CsNdO2 in P63/mmc / r²SCAN shifted to the HSE06 gap / long-wavelength refractive index 1.93 / high-frequency dielectric constant 3.74 / optical constant n at 589 nm 1.97 / Δn (long-wavelength limit) 0.061 / Δn at 589 nm 0.063 / V$_d$ 33
Br6 K2 Pu1 Rb1 in P2<sub>1</sub>/c, no. 14 / r²SCAN+rVV10 shifted to the HSE06 gap / long-wavelength refractive index 1.64 / high-frequency dielectric constant 2.69 / optical constant n at 589 nm 1.66 / Δn (long-wavelength limit) 0.007 / Δn at 589 nm 0.008 / V$_d$ 46
La$_2$TiO$_5$ in Pnma / r²SCAN shifted to the HSE06 gap / long-wavelength refractive index 1.99 / high-frequency dielectric constant 3.98 / optical constant n at 589 nm 2.04 / Δn (long-wavelength limit) 0.005 / Δn at 589 nm 0.007 / V$_d$ 35
FeGa$_2$F$_9$ in P$\bar{3}$m1 / r²SCAN+U shifted to the HSE06 gap / long-wavelength refractive index 1.44 / high-frequency dielectric constant 2.09 / optical constant n at 589 nm 1.46 / Δn (long-wavelength limit) 0.002 / Δn at 589 nm 0.002 / V$_d$ 53